First-principles data

compound & system & theory & remark & vertical (Franck–Condon) transition level from charge state 0 to -1, above E$_{V}$ of Si [eV] & E$_{relax}$ after vertical transition (0 → -1) [eV] & vertical (Franck–Condon) transition level from charge state -1 to 0, above E$_{V}$ of Si [eV] & E$_{relax}$ after vertical transition (-1 → 0) [eV] & ΔQ (0/-1) [amu^½ Å] \\
\hline
interface model 2 of SiO$_{2}$ on Si(001) & Si dangling bond (backed by three Si, a centre of the Pb family) near the interface, Si side of interface 2, d = 1.3 Å & HSE & one site in one model; this method failed its lab check & 1.15 & 0.43 & 0.24 & 0.48 & 3.3 \\